First-principles data

- K3B6O10Br in R3m, Br vacancy: r2SCAN with HSE06 band edges free-to-bound emission linewidth at room temperature (hole capture in charge state 0) 0.49 eV
- Cd8Te7Se in F-43m, Sm on Cd's site, site 16e at 0.62 0.62 0.62, in the growth that favours it most: r2SCAN+rVV10 with HSE06 band edges defect formation energy with E_F halfway between the VBM and CBM 1.27 eV
- Na3La2B3O9(010) surface in Amm2, outermost layer LaB, subsurface O: DFT (r2SCAN) mean in-plane tensile surface stress 1.2 N/m
- SrVP2O8(001) surface in C2/m, outermost layer half a layer of Sr, subsurface O: r2SCAN+U energy of occupied surface states above the valence band maximum 0.10 eV, mean in-plane tensile surface stress -0.7 N/m
- ordered Ba1.5Ca0.5Si in Ibam, lanthanum-for-barium substitution (La_Ba), 4a site (0, 0, 0.25), most favorable growth conditions for the defect: r2SCAN with HSE06 band edges (remark: further charges may be stable) defect formation energy with E_F halfway between the VBM and CBM -0.12 eV
- majindeite (Mo3Mg2O8), missing oxygen atom (v_O), 6c position, (x, y, z) = (0.49, 0.51, 0.58), growth chemical potentials minimizing the defect's E_form: r2SCAN with HSE06 band edges defect formation energy ΔH_D,q (q = +2, E_F = E_V) -0.30 eV, defect formation energy ΔH_D,q (q = +1, E_F = E_V) 1.09 eV, defect formation energy ΔH_D,q (q = 0, E_F = E_V) 2.76 eV, defect formation energy ΔH_D,q (q = -1, E_F = E_V) 5.37 eV, defect formation energy ΔH_D,q (q = -2, E_F = E_V) 9.12 eV
- ordered Sb2Se2.625S0.375(-112) surface in P-1, outermost layer Se3S, subsurface Sb8Se6, from the bulk band edges: r2SCAN+rVV10 valence band maximum below the vacuum level 5.35 eV
- MgCu2O4(211) surface in I4_1/a, outermost layer O, subsurface O and MgO and, on the other side, outermost layer Cu, subsurface O: DFT (r2SCAN) mean surface energy γ 1.27 J/m2, mean direction-averaged surface stress (tensile positive) 2.1 N/m
- Ba12Cl5F19 in P-62m, (10-10) surface, ending in F over Ba: DFT (r2SCAN) mean in-plane tensile surface stress 0.3 N/m
- Cd0.625Pd0.375Se in P63mc, random alloy: hybrid DFT (HSE06) (remark: The cell didn't keep the structure that is given, since its atoms moved up to 1.2 Å from their sites, the atoms of one kind of site moved 0.47 Å together and it was strained by 12%, so its values are those of a distorted form) computed band-gap energy 0.45 eV
- CoTm2BaO5(100) surface in Pnma, outermost layer 2 O, subsurface Tm, from the bulk band edges: r2SCAN+U (remark: 4f levels left out) valence band maximum below the vacuum level 4.24 eV
- CaBi2HfO6 in R3, Tb on Ca's site: hybrid DFT (HSE06) (remark: 4f levels left out) ε(-/+) − E_v 3.27 eV, E_c − ε(-/+) 1.02 eV
- Pd3NiSi4(100) surface in P2_1/m, outermost layer Si, subsurface Si and Ni2Pd2: DFT (r2SCAN) work function Φ 4.91 eV
- bridgmanite (magnesium metasilicate) in Pnma, missing silicon atom (v_Si), in the growth limit that most favours this defect: r2SCAN with HSE06 band edges defect formation energy with E_F halfway between the VBM and CBM -0.76 eV
- gadolinium hexaboride (GdB6) in Pm-3m, (100) face, outermost layer half a layer of Gd, subsurface B: DFT (r2SCAN) surface energy per unit area 2.35 J/m2
- KClO3 in Pnma, (010) surface, ending in O over KClO, from the bulk band edges: hybrid DFT (HSE06) valence band maximum below the vacuum level 8.05 eV